Simulation summary

Calculations on rhombohedral Sr2PI in R-3m with r2SCAN+rVV10 yield a shear modulus μ of 21.2 GPa and a modulus of elasticity in tension of 52 GPa.
Calculations on MnP-type RhSb with DFT (r2SCAN) yield a shear modulus μ of 64 GPa and a modulus of elasticity in tension of 167 GPa.